First-principles data

With DD-PBE0, we obtain for substitutional N at the O site in amorphous InGaZnO4 quenched at 270 K/ps (at an O site originally bonded to Ga at 1.84 Å, Zn at 2.05 Å, In at 2.14 Å, Zn at 2.18 Å) (remark: a learned potential made the glass; not checked against measurements, and a related check on crystals missed; one site in one model) an energy of the oxygen vacancy filling reaction with half a molecule of N2 (defect charge 0 unfilled and -1 filled, Fermi level at the conduction band minimum, negative if favoured) of -0.64 eV and an energy of the oxygen vacancy filling reaction with half a molecule of N2 (defect charge +2 unfilled and -1 filled, Fermi level at the conduction band minimum, negative if favoured) of -2.61 eV.